Computed values

## TiCu3Al2 [P63/mmc]
LAK results
electronic density of states near the Fermi level (within about 0.4 eV): 0.427 states/eV per atom

## V5W3Pd4 [I4mm], I4mm order with 67% unlike pairs
HISS results
electronic density of states near the Fermi level (within about 0.4 eV): 0.472 states/eV per atom